First-principles data

Ru–Pd pair (neutral atoms, isolated), lowest electronic state found, relative to the separated-atom limit by scalar-relativistic CCSD(T) (remark: not checked against measurements) => V(r = 0.4 Å) 5562.2 eV, V(r = 0.45 Å) 3952.1 eV, V(r = 0.5 Å) 2906.7 eV, V(r = 0.6 Å) 1660.4 eV, V(r = 0.7 Å) 965.4 eV, V(r = 0.8 Å) 555.2 eV
an isolated pair of neutral Se and Sr atoms, lowest electronic state found, relative to the separate atoms by scalar-relativistic ωB97M-V (remark: not checked against measurements) => V(r = 0.7 Å) 641.3 eV, V(r = 0.8 Å) 393.3 eV, V(r = 0.9 Å) 254.9 eV, V(r = 1 Å) 170.1 eV, V(r = 1.1 Å) 114.9 eV, V(r = 1.2 Å) 77.67 eV
B–Mn pair (neutral atoms, isolated), lowest electronic state found, relative to the separated-atom limit by scalar-relativistic CCSD(T) (remark: not checked against measurements) => V(r = 0.35 Å) 750.8 eV, V(r = 0.4 Å) 537.3 eV, V(r = 0.45 Å) 396.5 eV, V(r = 0.5 Å) 296.7 eV, V(r = 0.6 Å) 165.8 eV, V(r = 0.7 Å) 92.41 eV
K–Kr pair (neutral atoms, isolated), lowest electronic state found, relative to the separated-atom limit by scalar-relativistic PBE0 (remark: not checked against measurements) => V(r = 1.2 Å) 68.78 eV, V(r = 1.3 Å) 49.98 eV, V(r = 1.4 Å) 36.95 eV, V(r = 1.5 Å) 27.15 eV, V(r = 1.6 Å) 19.93 eV, V(r = 1.8 Å) 10.63 eV
Cd–Ir pair (neutral atoms, isolated), lowest electronic state found, relative to the separated-atom limit by scalar-relativistic LDA (remark: not checked against measurements) => V(r = 0.9 Å) 445.0 eV, V(r = 1 Å) 277.6 eV
an isolated pair of neutral As and Re atoms, lowest electronic state found, relative to the separate atoms by scalar-relativistic Hartree-Fock (remark: not checked against measurements; lacks spin-orbit coupling, which matters here) => V(r = 1 Å) 195.4 eV, V(r = 1.1 Å) 126.0 eV, V(r = 1.2 Å) 82.71 eV, V(r = 1.3 Å) 54.50 eV, V(r = 1.4 Å) 35.61 eV, V(r = 1.5 Å) 22.75 eV
S–Hg pair (neutral atoms, isolated), lowest electronic state found, relative to the separated-atom limit by scalar-relativistic PBE0 (remark: not checked against measurements) => V(r = 1.3 Å) 36.77 eV, V(r = 1.4 Å) 23.37 eV, V(r = 1.5 Å) 14.51 eV, V(r = 1.6 Å) 8.670 eV, V(r = 1.8 Å) 2.458 eV, V(r = 2 Å) 0.141 eV
S–Lu pair (neutral atoms, isolated), lowest electronic state found, relative to the separated-atom limit by scalar-relativistic LDA (remark: not checked against measurements) => V(r = 0.25 Å) 10542.5 eV, V(r = 0.3 Å) 6685.0 eV, V(r = 0.35 Å) 4460.1 eV, V(r = 0.4 Å) 3091.1 eV, V(r = 0.45 Å) 2190.7 eV, V(r = 0.5 Å) 1571.7 eV